Simulation summary

Formula & Symmetry & Functional & Result \\
\hline
intermetallic TaFe$_5$ & F$\bar{4}$3m, #216 & r2SCAN meta-GGA & ω$_p$ 3.96 eV; root-mean-square Fermi velocity 3.66 ×10⁵ m/s; resistivity–mean free path product (ρλ) 12.0 ×10⁻¹⁶ Ω m²; transport spin polarization 12 % \\
intermetallic Zr$_4$MnZn$_3$ & P4/mmm, #123 & r2SCAN meta-GGA & ω$_p$ 2.83 eV; root-mean-square Fermi velocity 3.26 ×10⁵ m/s; resistivity–mean free path product (ρλ) 21.8 ×10⁻¹⁶ Ω m²; ħω_p,min 1.74 eV; ħω_p (max) 3.24 eV; ρλ product along the best axis 16.9 ×10⁻¹⁶ Ω m² \\
intermetallic La$_2$Ni$_5$Zn$_2$ & R$\bar{3}$m, #166 & r2SCAN meta-GGA & ω$_p$ 2.72 eV; root-mean-square Fermi velocity 3.06 ×10⁵ m/s; resistivity–mean free path product (ρλ) 21.5 ×10⁻¹⁶ Ω m²; ħω_p,min 2.66 eV; ħω_p (max) 2.84 eV; ρλ product along the best axis 20.5 ×10⁻¹⁶ Ω m² \\
Ba3Pt2Zn3 & Cmcm & r2SCAN meta-GGA & ω$_p$ 2.71 eV; root-mean-square Fermi velocity 3.71 ×10⁵ m/s; resistivity–mean free path product (ρλ) 26.9 ×10⁻¹⁶ Ω m²; ħω_p,min 2.42 eV; ħω_p (max) 3.19 eV; ρλ product along the best axis 20.3 ×10⁻¹⁶ Ω m² \\
ytterbium ruthenium iridium silicide YbRuIrSi$_2$ & I$\bar{4}$m2, #119 & r2SCAN meta-GGA & ω$_p$ 3.75 eV; root-mean-square Fermi velocity 3.37 ×10⁵ m/s; resistivity–mean free path product (ρλ) 15.7 ×10⁻¹⁶ Ω m²; ħω_p,min 3.47 eV; ħω_p (max) 4.24 eV; ρλ product along the best axis 11.9 ×10⁻¹⁶ Ω m² \\
Y2SnGe2 & P4/mbm & r2SCAN meta-GGA & ω$_p$ 3.61 eV; root-mean-square Fermi velocity 5.33 ×10⁵ m/s; resistivity–mean free path product (ρλ) 22.1 ×10⁻¹⁶ Ω m²; ħω_p,min 3.31 eV; ħω_p (max) 3.74 eV; ρλ product along the best axis 21.3 ×10⁻¹⁶ Ω m² \\
zirconium copper carbide Zr$_4$CuC$_2$ & Cmcm, #63 & r2SCAN meta-GGA & ω$_p$ 2.41 eV; root-mean-square Fermi velocity 2.38 ×10⁵ m/s; resistivity–mean free path product (ρλ) 22.4 ×10⁻¹⁶ Ω m²; ħω_p,min 1.83 eV; ħω_p (max) 3.23 eV; ρλ product along the best axis 13.6 ×10⁻¹⁶ Ω m² \\
La$_2$SiTe & R$\bar{3}$m, #166 & r2SCAN+rVV10 & ω$_p$ 1.00 eV; root-mean-square Fermi velocity 3.64 ×10⁵ m/s; resistivity–mean free path product (ρλ) 192 ×10⁻¹⁶ Ω m²; ħω_p,min 0.84 eV; ħω_p (max) 1.07 eV; ρλ product along the best axis 170 ×10⁻¹⁶ Ω m² \\